{"compound": "baddeleyite (ZrO₂)", "system": "Ga–Nb complex (GaZr–NbZr)", "method": "HSE06", "remark": "the host may rearrange around Ga_Zr–Nb_Zr(+2); the host may rearrange around Ga_Zr(+2)", "binding energy (positive if they attract) (Fermi level at the host's own trapped hole's level) [eV]": -0.04}
{"compound": "CaCu", "space_group": "P21/m", "system": "(101) surface, ending in Cu over 4 Ca", "method": "r2SCAN", "outer atoms move out from slab middle (Cu) [Å]": -0.21}